Computed values

Within HSE12, Sc on the Y site in rhombohedral LaYO2 (space group R-3m) (1 in every 7 substituted) is found to have a calculated gap between filled and empty levels of 0.043 eV.
Within HISS+SOC, a (010) slab of monoclinic AgTeI (space group C2/m) (10.5-Å-thick slab) is found to have a calculated band gap of 0.00 eV.
Within SevenNet-l3i5 (machine-learned potential), Ba2La6Te3S5 (space group Imm2) is found to have a transverse speed of sound in a polycrystal of 1.945 km/s and an elastic Debye temperature of 207.2 K.
Within r2SCAN meta-GGA, the (100) surface of MgPtIn (space group I4mm) (8.7 Å film) is found to have a mean distance to the nearest neighbour of 2.703 Å, a distance between the film's outermost nuclei of 7.073 Å and a shortest distance between two atoms of 2.652 Å.
Within SevenNet-0 (machine-learned potential), the (10-10) surface of Sc4PtNi2Au (space group R-3m) (6.6 Å film) is found to have a surface energy of 1.06 J/m².
Neutral antisite Ir on the Al sublattice in hexagonal TaIrAl (space group P-62m) (27-atom supercell) was studied in r2SCAN meta-GGA, where its density of states within about 0.4 eV of the Fermi level equals 0.390 states/eV per atom.
Within LAK, orthorhombic CdZr3 (space group Fmmm) is found to have a calculated band gap of 0.00 eV.
A (001) slab of monoclinic Ni2GeSi (space group P2_1/m) (17.0-Å-thick slab) was studied in r2SCAN meta-GGA, where its surface energy equals 1.54 J/m².
The (110) surface of B2CS (space group I-42d) (5.8 Å film) was studied in r2SCAN+rVV10, where its surface energy equals 1.90 J/m².
Zr on the Ti site in tetragonal TiMoCu (space group P4/nmm) (1 in every 8 substituted) was studied in r2SCAN meta-GGA, where its lattice constant a equals 3.153 Å, its lattice constant c equals 8.889 Å, its mean distance from the doped site to its 9 nearest neighbours equals 2.758 Å and its change in volume per atom equals 1.776 %.
Within rVV10, P on the Se site in monoclinic HfSeTe (space group C2/m) (1 in every 12 substituted) is found to have a density of states within about 0.4 eV of the Fermi level of 0.188 states/eV per atom.
Neutral antisite Ga on the Hf sublattice in cubic HfMn4Ga (space group F-43m) (pure-element reservoirs, 24-atom supercell) was studied in HSE06 hybrid DFT (remark: doubtful: it includes the strain energy of another functional's geometry), where its defect formation energy equals 0.64 eV.
Within optB88-vdW, a neutral N monovacancy (site 2 of 2) in trigonal TaWN (space group P31m) (pure-element reservoirs, 27-atom supercell) (remark: doubtful: it includes the strain energy of another functional's geometry) is found to have a defect formation energy of 2.32 eV.
Within HSE06 hybrid DFT, a (10-10) slab of hexagonal Pd6AlSn2 (space group P-62m) (18.2-Å-thick slab) (remark: doubtful: it includes the strain energy of another functional's geometry) is found to have a surface energy of 1.29 J/m².
tetragonal Ag2TlInS4 (space group I-4) was studied in DFT (PBEsol), where its energy of formation equals -0.29 eV per atom.
A neutral Cl monovacancy (site 3 of 3) in orthorhombic Ru2Cl5I (space group Amm2) (32-atom supercell) was studied in r2SCAN meta-GGA, where its density of states within about 0.4 eV of the Fermi level equals 0.670 states/eV per atom.
Ca6SiGeN6 (space group R3) was studied in DFT (PBEsol), where its mean electron mass equals 1.15 electron masses.
A (11-20) slab of rhombohedral KPF6 (potassium hexafluorophosphate) (space group R-3) (11.0-Å-thick slab) was studied in DFT (PBEsol), where its electron affinity equals 1.89 eV.
A (10-10) slab of hexagonal Ti7Ni3 (space group P6_3mc) (13.5-Å-thick slab) was studied in DFT (PBEsol), where its density of states within about 0.2 eV of the Fermi level equals 1.339 states/eV per atom.
A neutral Co-on-Ru antisite in RuIrCo (space group I4mm) (27-atom cell) was studied in r2SCAN meta-GGA, where its density of states within about 0.4 eV of the Fermi level equals 1.077 states/eV per atom, its spin polarisation near the Fermi level equals -14.84 % and its largest spin moment on one atom equals 2.030 μB.
Within PET-OMat-S (machine-learned potential), trigonal IrCo4Pt (space group P-3m1) is found to have a lowest optical phonon at the zone centre (negative if imaginary) of 50.19 cm⁻¹.
Within SevenNet-l3i5 (machine-learned potential), monoclinic Pb4Hf3TiO12 (space group Pm) is found to have a bulk modulus of 121 GPa.
A (110) slab of monoclinic BaInTaO5 (space group C2/c) (11.0-Å-thick slab) was studied in r2SCAN meta-GGA, where its ionization potential equals 5.50 eV.
Ti substituting for V (6-fold site) in NbV2 (space group P63/mmc) (1 in 24) was studied in r2SCAN meta-GGA, where its density of states within about 0.4 eV of the Fermi level equals 1.058 states/eV per atom.